Simulation summary

Ti6BAs2 in P-62m, No. 189
functional: OFR2
formation energy from the elements: -0.9 eV atom⁻¹

barium aluminum tantalate in Fm-3m, No. 225, pressure: 15 GPa
functional: vdW-DF-cx
atomic volume: 12 Å^3/atom

TaCa2NO3 in Cmcm, No. 63
functional: r²SCAN
formation energy from the elements: -2.8 eV atom⁻¹

BeMgSi2As4 in I-4, No. 82
functional: PBEsol
remark: doubtful
direction-averaged optical dielectric constant: 11.01
orientation-averaged phonon thermal conductivity at room temperature: 23.12 W/mK
lattice thermal conductivity κ⊥ (normal to c) at room temperature: 23.59 W/mK
c-axis component of the lattice thermal conductivity tensor at room temperature: 22.20 W/mK
isotropic average of the lattice thermal conductivity tensor at room temperature in the absence of isotopic disorder: 23.28 W/mK
direction-averaged n(0): 3.318

HgPb3Te4 in C2/m, No. 12
functional: PBEsol
atomic volume: 32 Å^3/atom

Ba8PdPtP2 in C2/m
functional: r2SCAN+SOC
atomic volume: 49 Å^3/atom

Rh4GaAlSn2 in Pmmm
functional: LDA
D(E) averaged from about 0.2 eV below to about 0.2 eV above EF: 0.355 states/eV per atom

PbZnCu2Se4 in I-4, No. 82
functional: PET-OMat-S (machine-learned potential)
atomic volume: 25 Å^3/atom

bismuth oxytelluride in I4/mmm, No. 139, (001) plane strained biaxially by +1.6%, remaining dimensions unchanged
functional: r²SCAN
remark: without LO-TO splitting
maximum zone-center phonon frequency (no LO-TO splitting): 368 cm-1

Cd3PbS4 in I-42m, No. 121
functional: r²SCAN
conduction-band effective mass: 0.62 m_e

AlIn4PSb4 in R3m, No. 160
functional: PET-MAD-S 1.6 (machine-learned potential)
atomic volume: 32 Å^3/atom

SrAuAs in P63/mmc
functional: r²SCAN
Hill-averaged shear modulus GH: 36.78 GPa
Young's modulus (Voigt–Reuss–Hill average): 92.50 GPa
second-order elastic constant C11: 149.3 GPa
second-order elastic constant C12: 60.90 GPa
second-order elastic constant C13: 26.36 GPa
second-order elastic constant C33: 83.50 GPa

Cd3S2Te in I-4m2, No. 119
functional: LDA
atomic volume: 26 Å^3/atom

BiHgCsBr3Cl3 in P1, No. 1
functional: PBEsol
remark: doubtful: it relaxed to a cell whose proportions differ from the given one's by over 8%
conduction-band effective mass: 0.94 m_e

Al5P3As2 in Imm2, No. 44
functional: PBEsol
atomic volume: 21 Å^3/atom

CuZnLi2Fr2Po4 in C222, No. 21
functional: PET-MAD-S 1.6 (machine-learned potential)
polycrystalline transverse sound velocity: 1.499 km s⁻¹
ΘD (elastic): 152.8 K

Mg5SSe4 in I4/mmm, No. 139, (001) in-plane biaxial strain of -1.5%
functional: BLYP
strain-induced change in total energy: 4.063 meV atom⁻¹
⟨σ∥⟩ (tension positive): -1.928 GPa

TaNaK2O8 in I-42m, No. 121
functional: MACE-MPA-0+D3(BJ) (machine-learned potential)
remark: doubtful: it relaxed to a cell whose proportions differ from the given one's by over 8%
second-order elastic constant C44: 5.78 GPa
Poisson's ratio (Hill): 0.393
isotropic aggregate VP: 3.641 km s⁻¹
polycrystalline transverse sound velocity: 1.526 km s⁻¹
ΘD (elastic): 207.8 K

Mo4TeSSe6 in Cm, No. 8
functional: HSE06+D3(BJ)
atomic volume: 19 Å^3/atom

Zr8AlIn in P4/m
functional: optB88-vdW
remark: doubtful: it includes the strain energy of another functional's geometry
E_mix (ref. Zr4Al and Zr4In, both I4/m): -8.195 meV atom⁻¹

ZrHf2W in P4/mmm, on the lattice of ZrTi2W
functional: HISS
calculated band gap: 0.0 eV

TiNb5 in C2/m, No. 12
functional: PET-OMAD-S (machine-learned potential)
lowest q = 0 optical phonon frequency ν_opt (minus sign if imaginary): 99.59 cm-1

Al7InAs5Sb3 in R3m, No. 160
functional: PET-OMat-S+D3(BJ) (machine-learned potential)
second-order elastic constant C44: 27.62 GPa
Poisson's ratio (Hill): 0.281
Vickers hardness (empirical model): 4.739 GPa
isotropic aggregate VP: 4.949 km s⁻¹
polycrystalline transverse sound velocity: 2.732 km s⁻¹
ΘD (elastic): 306.9 K

Ga7NSb6 in R3m, No. 160
functional: HSE06
D(E) averaged from about 0.4 eV below to about 0.4 eV above EF: 0.080 states/eV per atom